DFT results

Q: What does r2SCAN give for the Mössbauer hyperfine parameters of 193Ir in Mg2Ir2Zn3 (C2/m)?
A: The isomer shift against Ir metal (Ir) is 0.43 mm/s.

Task: estimate the HSE06 result for C20H22B2N2O14 (P-1).
Answer: calculated least direct gap 3.95 eV and calculated band gap with spin-orbit coupling 3.63 eV

Task: estimate the r2SCAN+rVV10 result for PbBiBr5 (P21/m).
Answer: mean Bader charge (Pb) 1.20 e, mean Bader charge (Bi) 1.51 e and mean Bader charge (Br) -0.54 e

Q: What does r2SCAN give for Hf3CuSi3 (C2/m)?
A: The mean Bader basin volume (Hf) is 14.5 Å³, the mean Bader basin volume (Cu) is 13.9 Å³ and the mean Bader basin volume (Si) is 18.4 Å³.

Task: estimate the r2SCAN result for Rb2CuBrF6 (I4/mmm).
Answer: energy of formation -2.03 eV per atom

Q: What does r2SCAN give for V5WRu2 (I4/mmm)?
A: The absorption of a small sphere in water (400 to 700 nm) is 8.2 μm²/μm³ and the absorption of a small sphere in water (700 to 1350 nm) is 3.9 μm²/μm³.

Q: What does r2SCAN+U+rVV10 give for RbKVCl6 (C2)?
A: The electron mass (along c) is 4.1 m_e, the electron mass (along b) is 22 m_e and the electron mass (along a) is 23 m_e.

Task: estimate the r2SCAN+rVV10 result for IrH2Br6 (C2/c).
Answer: net moment 0.00 μB per atom

Task: estimate the r2SCAN result for AgPdF6 (Cc).
Answer: field gradient Vzz (Ag) -19.4 ×10²¹ V/m² and field gradient's asymmetry (Ag) 0.58

Q: What does r2SCAN give for Pd2PtAg (R-3m)?
A: The field gradient Vzz (Pd) is -3.17 ×10²¹ V/m², the field gradient's asymmetry (Pd) is 0.00, the quadrupole coupling size (Pd) is 50.6 MHz, the highest NQR line (Pd) is 15.2 MHz, the field gradient Vzz (Ag) is -2.72 ×10²¹ V/m² and the field gradient's asymmetry (Ag) is 0.00.

Q: What does r2SCAN give for L21 Pd2ZrSn?
A: The nearest neighbours (Pd–Sn) is 2.85 Å and the nearest neighbours (Pd–Zr) is 2.85 Å.

Task: estimate the r2SCAN+U+rVV10 result for CoI2·2H2O (P-1).
Answer: sizes of spin moments (with spin-orbit coupling, Co) 2.53 μB

Task: estimate the r2SCAN+rVV10 result for Tl3Pb2NbS6 (C2/m).
Answer: hole mass (at 12° from [101]) 0.20 m_e, hole mass (along b) 0.44 m_e and hole mass (at 15° from [10−1]) 0.49 m_e

Task: estimate the r2SCAN result for La4AgAu (P4/mcc).
Answer: states at Fermi level with spin-orbit coupling 0.79 per eV per atom

Q: What does r2SCAN give for Pb2(SO4)F2 (C2/c)?
A: The electron mass (at 7° from a) is 0.85 m_e, the electron mass (along b) is 1.0 m_e and the electron mass (at 7° from the normal to the ab plane) is 1.4 m_e.

Task: estimate the r2SCAN result for ordered LaGa2.5Al1.5 (Ibam).
Answer: calculated band gap 0.00 eV